According to GGA-PBEsol, a single Ru adatom at an Sb-decorated B step of Ru(0001) (triangular microfacet, Sb in every third edge site) (remark: the adatom is metastable, as it's lower once it enters or rearranges the surface; functionals disagree on its spin; the added element's arrangement is assumed) has a distance to the nearest Ru atom at the step's foot of 2.45 Å, a Bader charge at the step's foot of -0.06 e and an absolute Hirshfeld spin magnetic moment at the base of the step of 0.00 μ_B.